Simulation summary

Task: estimate the r2SCAN+D3(BJ) result for CH7P7O4 [Pc].
Answer: lattice constant a 3.748 Å, lattice constant b 8.695 Å, lattice constant c 16.92 Å, density 1.823 g/cm³, mean distance to the nearest neighbour 1.486 Å and β of the conventional cell 97.94 °

Task: estimate the LDA result for MoPt₃Si₅ (molybdenum platinum silicide) [P3m1] (remark: doubtful: it includes the strain energy of another functional's geometry).
Answer: energy of formation -0.37 eV per atom

Task: estimate the RPA@r2SCAN result for PtS (platinum(II) sulfide) [F4̄3m].
Answer: energy relative to the P42/mmc structure 629.5 meV/atom

Q: What does GGA-PBEsol give for the Ni-Cu-Ag-Ga compound Ni₆CuAgGa₄ [I4/mmm] ((100) plane strained biaxially by +3%)?
A: The volume is 12.3 Å³ per atom.

Task: estimate the r2SCAN+SOC result for CuGa₂Te₄ (copper gallium telluride) [P4̄2m].
Answer: density of states within about 0.2 eV of the Fermi level 0.468 states/eV per atom and energy relative to the Fmm2 structure 3.34 meV/atom

Q: What does PET-OMat-S (machine-learned potential) give for Cd3Hg2S4Se [I-4m2]?
A: The lowest optical phonon at the zone centre (negative if imaginary) is 20.91 cm⁻¹.

Q: What does vdW-DF3-opt2 give for ordered Cs₀.₅K₀.₅GeH₃ [Pm]?
A: The energy of formation is -0.19 eV per atom.

Task: estimate the BLYP result for Zr₂PbP (zirconium lead phosphide) [P6₃/mmc] ((101̄0) plane strained biaxially by -1%) (remark: doubtful: the average over energy may be far from the value at the Fermi level itself, and can even change the other way).
Answer: density of states within about 0.2 eV of the Fermi level 0.755 states/eV per atom

Q: What does r²SCAN give for the V-Os compound V₂Os [P3̄m1]?
A: The density of states within about 0.2 eV of the Fermi level is 0.586 states/eV per atom and the mean Fermi velocity is 4.975 10⁵ m/s.

Task: estimate the HSE06+BSE result for ordered Ba₃Mo₀.₅W₁.₅O₉ [R3].
Answer: binding energy of the lowest direct exciton 1.647 eV and refractive index at 589 nm with excitons 2.087

When Sc2Ge2O7 (C2/m) at ambient pressure is measured, the refractive index is 1.847.
Task: estimate the BEEF-vdW result for thortveitite-type scandium pyrogermanate (6 GPa).
Answer: onset of strong absorption (10 per μm) 4.914 eV, reflectance at 589 nm 11.14 %, refractive index at 589 nm 2.002, extinction coefficient at 589 nm 0.000, refractive index at 193 nm 2.312 and extinction coefficient at 193 nm 1.036

In experiments on unstrained HfO2 (amorphous), the band gap is 5.7 eV (electron energy loss spectroscopy).
Q: What does HSE06 give for HfO₂ (hafnium oxide) [Pbcn] (+1.5% strain along [001], no Poisson relaxation)?
A: The theoretical band gap is 6.24 eV.

Q: What does GGA-PBEsol give for RhCoHgAl [F-43m]?
A: The density is 11.38 g/cm³, the mean distance to the nearest neighbour is 2.642 Å, the lattice constant a is 6.103 Å and the mean distance from the Hg site to its 8 nearest neighbours is 2.642 Å.

Q: What does r²SCAN give for Hf5C4O [R-3m] (remark: doubtful: two programs disagree under PBEsol)?
A: The energy of formation is -1.46 eV per atom.

Task: estimate the r²SCAN result for SnGeO₃ [Cmcm].
Answer: mean electron mass 0.40 electron masses

Q: What does HSE06 give for Rb₂CuAgHfTe₄ [C222] (1 GPa)?
A: The volume is 32.8 Å³ per atom.